## RuAl (Pm-3m), chemical (antisite) disorder, chemical long-range order 0.51 (1 ordered, 0 random), spin-polarized from a ferromagnetic start
PBEsol results
remark: relaxed without spin
minimum Al–Al nearest-neighbor distance: 2.50 angstrom
closest Al···Ru contact: 2.40 angstrom
minimum Ru–Ru nearest-neighbor distance: 2.40 angstrom